Calculated properties

Crystal & Symmetry & Functional & Result & measured \\
\hline
monoclinic CeAgI$_4$ & P2/m & r²SCAN+rVV10 & μ_Ce 1.01 Bohr magnetons & - \\
rhombohedral La$_2$PtTe & R3m & r²SCAN+rVV10 & average La Bader charge 1.56 e; average Pt Bader charge -1.85 e; average Te Bader charge -1.27 e & - \\
cubic RhZn$_3$ & Pm$\bar{3}$m & r2SCAN meta-GGA & 4d-projected local density of states at the Fermi level per eV per rhodium atom 0.72; 3d-projected local density of states at the Fermi level per eV per zinc atom 0.016 & - \\
monoclinic NaSn(AsO$_4$)(CO$_3$) & P2$_1$ & r2SCAN meta-GGA & calculated energy gap 3.1 eV & - \\
orthorhombic MgTi$_3$N & Cmcm & r2SCAN meta-GGA & stiffness matrix element C$_{44}$ 90.3 GPa; stiffness matrix element C$_{55}$ 76.1 GPa; stiffness matrix element C$_{66}$ 26.4 GPa & - \\
tetragonal magnesium tungstate & I4$_1$/amd & r2SCAN meta-GGA & hull distance 135 meV/atom; atomisation energy per atom 6.03 eV/atom; crystal density 5.94 g/cm³; formation energy with SOC -2.511 eV/atom & MgWO4 (P2/c): density 6.89 g/cm³, formation enthalpy -345.2 kcal/mol, or -2.495 eV/atom (298 K) \\
rhombohedral Tl$_2$InUI$_6$ & R3 & r²SCAN+U shifted to the HSE06 gap & E$_{onset}$ (direct absorption, α = 1/μm) 2.82 eV; calculated onset energy in excess of the band gap E$_g$ 0.23 eV; E$_{onset}$ (direct absorption, α = 10/μm) 3.03 eV; direct contribution to the absorption coefficient at 589 nm 0.00 per μm; ideal solar cell efficiency for a 0.5 μm thick absorber with direct absorption only 5.9 % & - \\
tetragonal Ag$_3$SbSe$_4$ & I$\bar{4}$2m & r²SCAN+rVV10 & position of the reflectivity dip 680 nm; reflectivity at the dip 20 % & - \\
hexagonal Sr$_2$Mg$_6$Si$_3$ & P$\bar{6}$2m & r2SCAN meta-GGA & average interband dielectric loss factor ε″ over the 800–2500 nm band 16 & - \\
tetragonal LaZrIn$_2$ & P4/mmm & r2SCAN meta-GGA & number of 5d electrons per lanthanum atom in filled states 2.3; band center ε_5d − E$_F$ of occupied La states -1.78 eV; number of 4f electrons per lanthanum atom in filled states 0.2; band center ε_4f − E$_F$ of occupied La states -0.93 eV; number of 4d electrons per zirconium atom in filled states 3.1; band center ε_4d − E$_F$ of occupied Zr states -1.48 eV & - \\
tetragonal CsTi$_2$OSe$_2$ & P4/mmm & HSE06 hybrid DFT & maximum absolute local magnetic moment on Ti (atomic-sphere integration) 0.76 Bohr magnetons & - \\
orthorhombic Y$_2$AuAl & Amm2 & r2SCAN meta-GGA & ε$_2$^inter(0.5 eV) 51; ε$_2$^inter(0.75 eV) 40; ε$_2$^inter(1 eV) 36; ε$_2$^inter(1.25 eV) 32; ε$_2$^inter(1.5 eV) 22; ε$_2$^inter(2 eV) 13 & - \\
orthorhombic Er$_3$Pt$_2$Ga$_9$ & Immm & r2SCAN meta-GGA & g(E$_F$) 0.27 per eV per atom & - \\
UGa$_2$PbBr$_8$ & P2/m, No. 10 & HSE06 hybrid DFT & calculated E$_g$ (direct) 2.11 eV & - \\
Ag4CdGe2S7 & Cc & r2SCAN meta-GGA & stiffness matrix element C$_{11}$ 76.1 GPa; stiffness matrix element C$_{12}$ 39.6 GPa; stiffness matrix element C$_{13}$ 48.5 GPa; stiffness matrix element C$_{22}$ 64.9 GPa; stiffness matrix element C$_{23}$ 43.1 GPa; stiffness matrix element C$_{33}$ 79.2 GPa & - \\
orthorhombic In$_2$SnI$_2$Cl$_2$ & Immm & r²SCAN+rVV10 & formation enthalpy -0.8 eV/atom & - \\